Calculated properties

InGaZnO4 (amorphous), reaction Ga-O + CH3OH → Ga-OCH3 + H-O of one molecule with one Ga-O bond, one scissile bond (1.91 Å, chosen for a low TS), attacked Ga center bound to 5 O, leaving-group O to 2 Ga and 1 In at 104° and 105° to the scissile bond by r²SCAN+rVV10 (remark: barely checked against measurements; a learned potential made the glass; other bonds change too; probably about 0.2 eV too low, to judge by coupled cluster on molecules; the search is unsure in glasses with a metal; includes the molecule's move from another atom, where it may react more easily) => energy barrier relative to the most stable pre-reaction complex at the bond 0.20 eV
otherwise H-terminated Ge(001)-(2×1), reaction AsH2C(CH3)3(g) → AsHC(CH3)3* + H* (dissociative adsorption; AsHC(CH3)3 goes to the Ge atom and H to the Sn atom) at the two atoms of one dimer (bare Ge and bare Sn), 2.56 nm² slab cell by r²SCAN+rVV10 (remark: this method missed its lab check on barriers) => activation barrier from the adsorbed state 0.80 eV, TS energy vs. separated reactants -0.51 eV, energy barrier of the reverse step 1.14 eV
bare Ru(0001), reaction TiCl3* → TiCl2* + Cl* (further dissociation; following TiCl4 → TiCl3* + Cl*; the grafted Ti is bonded to three Ru of the surface), 1.01 nm² cell by r²SCAN+rVV10 (remark: not checked against measurements; a higher saddle may lie on the way; the forward barrier counts from a state in which a bond has already changed; the saddle covers only a later part of the step; the starting surface has a lower form) => E_act, measured from the start of the reaction coordinate 0.16 eV
otherwise H-terminated Ge(001)-(2×1), reaction Ga(CH3)2* + H* → GaCH3* + CH4(g) (elimination from an adsorbed fragment; the group's CH3 leaves with the other site's H) at the two atoms of one dimer (Ge-Ga(CH3)2 and Ge-H), 2.56 nm² slab cell by rev-vdW-DF2//r²SCAN+rVV10 (remark: not checked against measurements) => forward activation energy 1.61 eV, Ea,rev (from adsorbed products) 1.29 eV
hydroxylated (101) surface of α-cristobalite SiO2, 4.9 OH nm⁻², all single silanols, reaction O-SiH2(NHtBu)* + O3 → O-SiH(NHtBu)(OOOH)* (oxidant's insertion; following O-H* + SiH2(NHtBu)2 → O-SiH2(NHtBu)* + tBuNH2; the grafted Si is bonded to one O of the surface), 1.63 nm² slab cell by rev-vdW-DF2//r²SCAN+rVV10 (remark: not checked against measurements; one determinant describes ozone poorly) => activation barrier from the adsorbed state 0.02 eV, TS energy vs. separated reactants -0.23 eV, energy barrier of the reverse step 3.15 eV, effective energy barrier (largest climb from any state to any later state on the path) 0.02 eV
hydroxylated α-Al2O3(0001), with 15.3 bridging OH per nm², reaction O-H* + O-Sn(OH)3* → (O)2Sn(OH)2* + H2O (condensation; following O-H* + SnCl4 → O-SnCl3* + HCl and then O-SnCl3* + H2O → O-SnCl2(OH)* + HCl and then O-SnCl2(OH)* + H2O → O-SnCl(OH)2* + HCl and then O-SnCl(OH)2* + H2O → O-Sn(OH)3* + HCl; the grafted Sn is bonded to one O and two OH of the surface), 1.37 nm² cell by RPBE//r²SCAN+rVV10 (remark: not checked against measurements; a higher saddle may lie on the way) => activation energy Ea 0.59 eV, activation barrier for the reverse reaction, starting from the adsorbed products 0.23 eV, overall barrier Eb (biggest climb from any state to a downstream state, up to and including desorption) 0.83 eV
β-Si3N4(0001) with 6.0 NH2 and 6.0 NH per nm², reaction N-H* + Ta(NtBu)(NEt2)3 → N-Ta(NHtBu)(NEt2)3* (addition across a double bond), 1.50 nm² cell by HSE06-D3(BJ)//r²SCAN+rVV10 with a ωB97M-V cluster correction (remark: not checked against measurements) => Ea (from the adsorbed state) 1.85 eV, energy of the transition state with respect to the infinitely separated reactants 0.79 eV, Ea (reverse) 0.50 eV, overall Ea (max. rise from any state to a later state) 1.85 eV
clean InP(110), reaction In(CH3)3(g) → In(CH3)2* + CH3* (dissociative adsorption; In(CH3)2 goes to the P atom and CH3 to the In atom) at two bonded surface atoms (bare In and bare P), 1.47 nm² cell by RPBE//r²SCAN+rVV10 (remark: r2SCAN+rVV10 missed its lab check on barriers; a barrierless path may exist; a lower path may exist; other bonds change too) => ETS − EIS (activation barrier from the start of the path) 0.59 eV, energy of the transition state with respect to the infinitely separated reactants 0.29 eV, Ea (reverse) 0.68 eV
GeSe (amorphous), reaction Ge-Ge + H2S → Ge-SH + H-Ge of one molecule with one Ge-Ge bond, for the bond with the lowest-energy transition state found by PBE0-D3(BJ) on r²SCAN+rVV10 geometries (remark: barely checked against measurements; a learned potential made the glass; probably about 0.2 eV too low, to judge by coupled cluster on molecules) => energy barrier relative to the most stable pre-reaction complex at the bond 0.50 eV
Si(100)-(2×1):I with one I per dimer atom, etch step (*Si)2(*SiI)SiI + MeOH(g) → (*Si)2(*SiI)Si(OCH3) + HI(g) (MeOH replacing I), periodic slab with a lateral area of 1.18 nm² by rev-vdW-DF2//r²SCAN+rVV10 (remark: r2SCAN+rVV10 missed its lab check on barriers; includes the strain of a crowded layer) => energy barrier from the adsorbed reactants to the transition state 1.57 eV, ETS (relative to separated reactants) 1.34 eV, max(E_later − E_earlier) over all pairs of states on the reaction pathway, desorption included 1.57 eV
H-covered 3C-SiC(001)(2×1), reaction SiCl2(g) + H* → SiHCl2* (insertion in a surface bond) at a surface Si atom, 1.52 nm² slab cell by ωB97M-V//r²SCAN+rVV10 (remark: not checked against measurements) => activation barrier from the adsorbed state 0.83 eV, TS energy vs. separated reactants 0.39 eV, energy barrier of the reverse step 1.92 eV, effective energy barrier (largest climb from any state to any later state on the path) 0.83 eV
MgSiO3 (amorphous), reaction Si-O + H2 → Si-H + H-O of one molecule with one Si-O bond, at one 1.62 Å bond selected for low product energy, attacked Si coordinated by 4 O, leaving O by 1 Si and 2 Mg, its other bonds at 91° and 170° to the breaking bond by PBE0-D3(BJ) on r²SCAN+rVV10 geometries (remark: barely checked against measurements; a learned potential made the glass; other bonds change too; probably about 0.2 eV too low, to judge by coupled cluster on molecules; the search is unsure in glasses with a metal; includes the molecule's move from another atom, where it may react more easily) => energy barrier relative to the most stable pre-reaction complex at the bond 1.98 eV
H-free amorphous silicon oxycarbide with 9 at.% C (Si42C10O64 model), reaction Si-O + CH3OH → Si-OCH3 + H-O of one molecule with one Si-O bond, mean value for 3 representative bonds by r²SCAN+rVV10 (remark: barely checked against measurements; the glass is a bond-switching model; probably about 0.2 eV too low, to judge by coupled cluster on molecules; at some sites it includes the molecule's move from another atom, where it may react more easily) => energy barrier relative to the most stable pre-reaction complex at the bond 2.27 eV
Si(110) slab with the remaining surface sites capped by H atoms, reaction SnCl3* + H* → SnCl2* + HCl(g) (elimination from an adsorbed fragment; the group's Cl leaves with the other site's H, and its Sn atom bonds to that site) at two bonded surface atoms (Ge-SnCl3 and Ge-H), periodic cell with a 1.25 nm² cross section by r²SCAN+rVV10 (remark: not checked against measurements; no saddle was found) => activation energy Ea 2.11 eV, overall barrier Eb (biggest climb from any state to a downstream state, up to and including desorption) 2.11 eV
amorphous CaMgSi2O6, reaction Ca-O + H2 → Ca-H + H-O of one molecule with one Ca-O bond, at the bond with the lowest transition state found by PBE0-D3(BJ) on r²SCAN+rVV10 geometries (remark: barely checked against measurements; a learned potential made the glass; probably about 0.2 eV too low, to judge by coupled cluster on molecules; the search is unsure in glasses with a metal; the attacked bond doesn't fully break) => energy barrier relative to the most stable pre-reaction complex at the bond 0.83 eV
hydroxylated β-Ga2O3(010), with 5.8 terminal OH and 5.8 bridging OH per nm², reaction O-SnI3* + H2O → O-SnI2(OH)* + HI (co-reactant's ligand exchange; following O-H* + SnI4 → O-SnI3* + HI; the grafted Sn is bonded to one O and two OH of the surface), 1.37 nm² cell by r²SCAN+rVV10 (remark: this method missed its lab check on barriers; a higher saddle may lie on the way; the barrier may be largely the molecule's release from another site; the saddle covers only part of the step) => activation barrier from the adsorbed state 1.38 eV, TS energy vs. separated reactants 0.41 eV, max(Ej − Ei) over all states i and later states j of the reaction path, including the desorbed state 1.56 eV
TiN(111) capped by a complete NH layer occupying the next N layer's sites, reaction N-H* + AlMe2(OiPr) → N-AlMe(OiPr)* + CH4 (first ligand exchange), 0.93 nm² slab cell by rev-vdW-DF2//r²SCAN+rVV10 (remark: r2SCAN+rVV10 missed its lab check on barriers) => activation barrier from the adsorbed state 0.79 eV, TS energy vs. separated reactants -0.37 eV, Ea,rev (from adsorbed products) 1.88 eV, max(Ej − Ei) over all states i and later states j of the reaction path, including the desorbed state 0.79 eV
bare anatase TiO2 (001) slab, etch step *TiCl3 + HCl(g) → *TiCl3-Cl + H (on 1 Cl) (HCl splitting its H-Cl bond; once the site has reacted with 3 HCl), lateral cell area of 1.28 nm² by r²SCAN+rVV10 (remark: not checked against measurements; a barrierless path may exist; a higher saddle may lie on the way; the saddle covers only a later part of the step; the surface is metastable, as it has a lower form) => intrinsic activation energy (relative to the adsorbed reactant) 0.10 eV, ETS relative to the separated reactants -0.37 eV, overall activation barrier (maximum energy increase from any state to a subsequent one) 0.10 eV
6-coordinate surface site on α-AlF3(01-12), ligand transfer F* + B(CH3)3 → CH3* + BF(CH3)2, which hands CH3 to a top Al atom (originally bonded to 6 F), lateral cell area of 1.92 nm² by r²SCAN+rVV10 (remark: this method missed its lab check on barriers; a higher saddle may lie on the way; the saddle may be that of another motion) => intrinsic activation energy (relative to the adsorbed reactant) 0.98 eV, ETS relative to the separated reactants 0.23 eV, reverse activation barrier relative to the adsorbed products 1.08 eV
hydroxylated ZrO2(-111) (monoclinic) with 2.3 terminal OH, 2.3 bridging OH and 2.3 H2O per square nanometre, reaction O-H* + Ta(NMe2)5 → O-Ta(NMe2)4* + HNMe2 (first ligand exchange), 1.33 nm² slab cell by HSE06-D3(BJ)//r²SCAN+rVV10 (remark: r2SCAN+rVV10 missed its lab check on barriers) => activation barrier from the adsorbed state 0.18 eV, TS energy vs. separated reactants -0.97 eV, Ea,rev (from adsorbed products) 0.53 eV
zinc-blende ZnS(110), with one H2S for each top Zn, a third of them split into SH and H, reaction S-H* + TiCl4 → S-TiCl3* + HCl (first ligand exchange), 1.22 nm² cell by r²SCAN+rVV10 (remark: this method missed its lab check on barriers; the reference surface relaxed to a lower form) => activation barrier from the adsorbed state 0.72 eV, TS energy vs. separated reactants 0.09 eV, Ea,rev (from adsorbed products) 0.32 eV, max(Ej − Ei) over all states i and later states j of the reaction path, including the desorbed state 0.77 eV
CaF2(111) facet, ligand transfer F* + AlCl(CH3)2 → CH3* + AlFCl(CH3), which hands CH3 to a top Ca atom (originally bonded to 7 F), lateral cell area of 1.52 nm² by RPBE//r²SCAN+rVV10 (remark: r2SCAN+rVV10 missed its lab check on barriers; a lower path may exist; no saddle was found; the barrier may be largely the molecule's release from another site) => intrinsic activation energy (relative to the adsorbed reactant) 1.92 eV
GaF3(01-12) at its fivefold site, ligand transfer F* + Ga(NMe2)3 → NMe2* + GaF(NMe2)2, which hands NMe2 to a top Ga atom (originally bonded to 5 F), 2.01 nm² cell by r²SCAN+rVV10 (remark: this method missed its lab check on barriers; a higher saddle may lie on the way; a lower path may exist; the saddle may be that of another motion) => intrinsic activation energy (relative to the adsorbed reactant) 1.34 eV, ETS relative to the separated reactants -2.30 eV, reverse activation barrier relative to the adsorbed products 0.67 eV
unpassivated clean InAs(110) surface, reaction Zn(C2H5)2(g) → ZnC2H5* + C2H5* (dissociative adsorption; ZnC2H5 goes to the As atom and C2H5 to the In atom) at two bonded surface atoms (bare In and bare As), 1.57 nm² slab cell by HSE06-D3(BJ)//r²SCAN+rVV10 (remark: r2SCAN+rVV10 missed its lab check on barriers) => activation barrier from the adsorbed state 0.35 eV, TS energy vs. separated reactants -0.77 eV, energy barrier of the reverse step 0.67 eV, effective energy barrier (largest climb from any state to any later state on the path) 0.35 eV